Simulation summary

When the ligand transfer F* + Zn(C2H5)2 → C2H5* + ZnF(C2H5), which hands C2H5 to a top Zr atom (originally bonded to 5 F and 3 O) on ZrO2(-111) (monoclinic, fluorinated surface, 18.0 F/nm²) (periodic surface cell, 1.33 nm² in area) is calculated with r²SCAN+rVV10 (remark: the starting site has a lower form; the surface is metastable, as it has a lower form), the Bader charge on the reacting Zr atom in the transition state is 2.67 e, the Bader charge on the reacting F atom in the transition state is -0.73 e, the Bader charge on the reacting Zn atom in the transition state is 1.02 e and the Bader charge on the reacting C atom in the transition state is -0.44 e.